formula	symmetry	system	functional	remark	result
hydroxylated anatase TiO2(001), with 4.7 terminal OH per nm²	-	Hf atom (bonded to 4 F, and to 3 O of the surface) of intact adsorbed HfF4, coverage 0.78 per nm²	PBEsol ΔSCF on r²SCAN+rVV10 geometries	its lab check passed, but had no case like this; the real surface's full reconstruction is left out; its calibration, in a metal, may not carry over; less sure for a transition metal in a compound	Hf 4f7/2 binding energy (referenced to the vacuum level of the adsorbate-free surface, calibrated to one measured line) 22.34 eV
Mo	Im-3m	Cu-H pair (Cu on Mo's site and interstitial H), 108-site supercell, 2.79 Å apart, sharing 2 host neighbours, H beside 4 Mo	RPBE on rescaled r²SCAN geometries	not checked against measurements	Eb (positive if bound) 0.144 eV
iridium silicide (IrSi)	Pnma	Be hopping between interstitial positions, axes b < a < c	DFT (r2SCAN)	-	beryllium Bader net charge in the minimum-energy state 1.63 e; Be magnetic moment in the lowest-energy configuration 0 μB; ΔV_rel (ground state) 6.6 Å³; shortest Be-Si distance in the lowest-energy state 2.19 Å; shortest Be-Ir distance in the lowest-energy state 2.37 Å
Cl/Ir(100) with 6.8 Cl atoms nm⁻² adsorbed on the originally clean surface	-	removal of one surface atom as Ir(g), 1.18 nm² cell	r²SCAN+rVV10	not checked against measurements; an upper bound	lowest removal energy found among the sites, with any ligands supplied by the surface 8.03 eV